DFT results

[DFT-r2SCAN] Li₃NbO₄ [I-42m]: ρ_calc = 3.26 g cm⁻³, energy above the convex hull of competing phases = 47 meV atom⁻¹, cohesive energy = 5.40 eV per atom
[DFT-r2SCAN] YMg₂Ni [Cmcm]: width of the hyperbolic energy window = 0.00 eV, CIELAB chroma C*ab = 3, L* colour parameter = 86, colour coordinate a* = 0.00, CIE 1976 colour parameter b* = 3, minimum ħω_p over polarizations = 2.78 eV
[DFT-r2SCAN] ScAu₂Be₂ [I4/mmm]: cell volume per atom = 15.4 Å³ per atom
[Boltzmann equation in r2SCAN] Rb₃Ag₃P₂ [R-3m], temperature: 300: lattice thermal conductivity (κxx + κyy + κzz)/3 at 300 K (r2SCAN, BTE) = 0.75 W m-1 K-1, minimum over directions of the lattice thermal conductivity κl at 300 K from r2SCAN Boltzmann transport = 0.72 W m-1 K-1, ratio of κL in the most conductive direction to that in the least conductive at 300 K (Boltzmann transport, r²SCAN) = 1.06
[r2SCAN+rVV10] RbCu₃S₂ [C2/m]: enthalpy of formation = -0.57 eV per atom
[DFT-HSE06] BaMgSbH [P4/nmm]: calculated Eg (direct) = 1.73 eV
[r2SCANh] NiCr₂S₄ [C2/m]: Eg (r2SCANh) = 1.39 eV, Eg,dir − Eg (r2SCANh) = 0.14 eV
[DFT-r2SCAN] HfAu₄ [I4/m]: density of states at the Fermi energy = 0.251 per eV per atom
[r2SCAN+rVV10] AcBiTe₄ [P4/nmm]: ρ_calc = 7.91 g cm⁻³, energy above the convex hull of competing phases = 62 meV atom⁻¹, cohesive energy = 3.63 eV per atom, density of states at the Fermi energy = 0.31 per eV per atom
[DFT-r2SCAN] YNbB₄ [P6/mmm]: magnetization M = 0.00 μ_B/atom
[DFT-PBEsol] β-Ge₃N₄ [P6₃/m]: effective mass of electrons = 0.26 m0
[r2SCAN, harmonic] Na₂TaSbO₆ [P2₁/c], element: Sb: RMS displacement of Sb along one axis at 298 K (r2SCAN) = 0.049 angstrom
[DFT-r2SCAN] ThCrB₄ [Pbam]: width of the hyperbolic energy window = 0.00 eV, CIELAB chroma C*ab = 3, L* colour parameter = 72, colour coordinate a* = -1, CIE 1976 colour parameter b* = 3, minimum ħω_p over polarizations = 1.72 eV
[DFT-r2SCAN] cubic Laves phase CeNi₂: magnetization M = 0.00 μ_B/atom
[DFT-r2SCAN] ScPd₅H₄ [Cmmm]: magnetization M = 0.00 μ_B/atom
[DFT-r2SCAN] Li₂GeSe₃ [Cmc2₁]: ρ_calc = 3.78 g cm⁻³, energy above the convex hull of competing phases = 24 meV atom⁻¹, cohesive energy = 3.32 eV per atom